Q: What does r²SCAN give for Al₂S₅Sn₂ (space group Pna2₁)?
A: The maximum Pockels coefficient r_max is 11.9 pm/V, the (n³r)_max is 235 pm/V and the largest n³r divided by the dielectric constant along the field is 10.7 pm/V.

Q: What does r²SCAN and r²SCAN+rVV10 give for potassium disulfide (space group P-62m)?
A: The maximum Pockels coefficient r_max is 0.02 pm/V, the (n³r)_max is 0.08 pm/V and the largest n³r divided by the dielectric constant along the field is 0.02 pm/V.

Q: What does r²SCAN give for Ag₂F₂SeSr₂Te (space group P4mm)?
A: The maximum Pockels coefficient r_max is 0.76 pm/V, the (n³r)_max is 10.6 pm/V and the largest n³r divided by the dielectric constant along the field is 0.82 pm/V.

Q: What does r²SCAN give for cubic zirconium tungstate (space group P2₁3)?
A: The maximum Pockels coefficient r_max is 0.57 pm/V, the (n³r)_max is 3.54 pm/V, the largest n³r divided by the dielectric constant along the field is 0.31 pm/V and the RI is 1.84.

As measured, AgI (F-43m) has a refractive index of 2.22 (sphalerite, at 589 nm).
Q: What does r²SCAN and r²SCAN+rVV10 give for zinc-blende silver iodide?
A: The maximum Pockels coefficient r_max is 4.88 pm/V, the (n³r)_max is 49.9 pm/V, the largest n³r divided by the dielectric constant along the field is 7.86 pm/V and the RI is 2.171.

Task: estimate the r²SCAN result for chalcopyrite MgP₂Sn.
Answer: maximum Pockels coefficient r_max 3.27 pm/V, (n³r)_max 76.3 pm/V and largest n³r divided by the dielectric constant along the field 7.18 pm/V

Task: estimate the r²SCAN result for Ga₂MgN₄Sn (space group I-42m).
Answer: maximum Pockels coefficient r_max 0.37 pm/V, (n³r)_max 5.02 pm/V and largest n³r divided by the dielectric constant along the field 0.50 pm/V

Q: What does r²SCAN give for BiGaPt₂Zr₂ (space group I-42d)?
A: The maximum Pockels coefficient r_max is 1.80 pm/V, the (n³r)_max is 134 pm/V and the largest n³r divided by the dielectric constant along the field is 6.13 pm/V.

Q: What does r²SCAN give for Sr2Zn2O2TeS (space group P3m1)?
A: The maximum Pockels coefficient r_max is 2.39 pm/V, the (n³r)_max is 21.0 pm/V and the largest n³r divided by the dielectric constant along the field is 2.16 pm/V.

Task: estimate the r²SCAN result for Ca₄Hf₄O₁₁ (space group Pm).
Answer: maximum Pockels coefficient r_max 8.83 pm/V, (n³r)_max 109 pm/V and largest n³r divided by the dielectric constant along the field 3.42 pm/V

Task: estimate the r²SCAN result for La6Al2SiS14 (space group P3).
Answer: maximum Pockels coefficient r_max 1.16 pm/V, (n³r)_max 17.1 pm/V and largest n³r divided by the dielectric constant along the field 0.95 pm/V

Q: What does r²SCAN and r²SCAN+rVV10 give for Al₄P₆S₁₈ (space group C2)?
A: The maximum Pockels coefficient r_max is 0.73 pm/V, the (n³r)_max is 12.0 pm/V and the largest n³r divided by the dielectric constant along the field is 1.13 pm/V.

Q: What does r²SCAN give for Ca₂O₇Si₂Zn (space group P-42₁m)?
A: The maximum Pockels coefficient r_max is 0.56 pm/V, the (n³r)_max is 2.72 pm/V and the largest n³r divided by the dielectric constant along the field is 0.23 pm/V.

Q: What does r²SCAN give for zinc azide (space group C2)?
A: The maximum Pockels coefficient r_max is 2.10 pm/V, the (n³r)_max is 10.4 pm/V and the largest n³r divided by the dielectric constant along the field is 2.28 pm/V.

Task: estimate the r²SCAN and r²SCAN+rVV10 result for Cd₂Mg₂SeTe₃ (space group C2).
Answer: maximum Pockels coefficient r_max 3.83 pm/V, (n³r)_max 54.1 pm/V and largest n³r divided by the dielectric constant along the field 6.29 pm/V

Task: estimate the r²SCAN result for Ba2ZnGe2O7 (space group P-421m).
Answer: maximum Pockels coefficient r_max 0.78 pm/V, (n³r)_max 4.36 pm/V and largest n³r divided by the dielectric constant along the field 0.46 pm/V

Task: estimate the r²SCAN and r²SCAN+rVV10 result for CdInPSe (space group R3m).
Answer: maximum Pockels coefficient r_max 3.99 pm/V, (n³r)_max 91.6 pm/V and largest n³r divided by the dielectric constant along the field 8.02 pm/V

Task: estimate the r²SCAN and r²SCAN+rVV10 result for BaCu₂S₃SeSn (space group P1).
Answer: maximum Pockels coefficient r_max 9.48 pm/V, (n³r)_max 155 pm/V and largest n³r divided by the dielectric constant along the field 15.7 pm/V

Task: estimate the r²SCAN result for KYP4O12 (space group P21).
Answer: maximum Pockels coefficient r_max 0.92 pm/V, (n³r)_max 3.80 pm/V and largest n³r divided by the dielectric constant along the field 0.58 pm/V

Q: What does r²SCAN give for AgZn2AlSe4 (space group I-42m)?
A: The maximum Pockels coefficient r_max is 2.83 pm/V, the (n³r)_max is 45.2 pm/V and the largest n³r divided by the dielectric constant along the field is 4.91 pm/V.

Q: What does r²SCAN give for Na3Y(CO3)3 (space group Ama2)?
A: The maximum Pockels coefficient r_max is 3.28 pm/V, the (n³r)_max is 12.3 pm/V and the largest n³r divided by the dielectric constant along the field is 1.80 pm/V.

Task: estimate the r²SCAN and r²SCAN+rVV10 result for indium(III) selenide (space group I4₁md).
Answer: maximum Pockels coefficient r_max 2.51 pm/V, (n³r)_max 28.5 pm/V and largest n³r divided by the dielectric constant along the field 3.99 pm/V

Q: What does r²SCAN and r²SCAN+rVV10 give for Ga₂SiTe (space group I-42d)?
A: The maximum Pockels coefficient r_max is 4.24 pm/V, the (n³r)_max is 181 pm/V and the largest n³r divided by the dielectric constant along the field is 12.5 pm/V.

Task: estimate the r²SCAN and r²SCAN+rVV10 result for AgGaTe₄Zn₂ (space group I-42m).
Answer: maximum Pockels coefficient r_max 5.96 pm/V, (n³r)_max 155 pm/V and largest n³r divided by the dielectric constant along the field 14.0 pm/V

Task: estimate the r²SCAN result for Sr2CaWO6 (space group Pmmn).
Answer: maximum Pockels coefficient r_max 0.00 pm/V, (n³r)_max 0.00 pm/V and largest n³r divided by the dielectric constant along the field 0.00 pm/V

Task: estimate the r²SCAN result for copper zinc silicon sulfide (space group Pc).
Answer: maximum Pockels coefficient r_max 1.76 pm/V, (n³r)_max 31.8 pm/V and largest n³r divided by the dielectric constant along the field 3.55 pm/V

Task: estimate the r²SCAN result for potassium nonahydridorhenate (space group P-62m).
Answer: maximum Pockels coefficient r_max 0.88 pm/V, (n³r)_max 3.90 pm/V and largest n³r divided by the dielectric constant along the field 0.58 pm/V

Q: What does r²SCAN give for barium zinc fluoride (space group Cmc2₁)?
A: The maximum Pockels coefficient r_max is 1.39 pm/V, the (n³r)_max is 5.15 pm/V and the largest n³r divided by the dielectric constant along the field is 0.47 pm/V.

Q: What does r²SCAN and r²SCAN+rVV10 give for Au₂CaGeS₄ (space group I222)?
A: The maximum Pockels coefficient r_max is 2.08 pm/V, the (n³r)_max is 29.6 pm/V and the largest n³r divided by the dielectric constant along the field is 2.25 pm/V.

Q: What does r²SCAN and r²SCAN+rVV10 give for tin monoxide (space group Pca2₁)?
A: The maximum Pockels coefficient r_max is 1.52 pm/V, the (n³r)_max is 23.4 pm/V and the largest n³r divided by the dielectric constant along the field is 1.87 pm/V.

Q: What does r²SCAN give for Al₁₄Ca₁₁O₃₂ (space group C2)?
A: The maximum Pockels coefficient r_max is 0.59 pm/V, the (n³r)_max is 2.39 pm/V and the largest n³r divided by the dielectric constant along the field is 0.39 pm/V.

Q: What does r²SCAN give for ZnIn2SnO6 (space group R3)?
A: The maximum Pockels coefficient r_max is 2.16 pm/V, the (n³r)_max is 20.0 pm/V and the largest n³r divided by the dielectric constant along the field is 1.29 pm/V.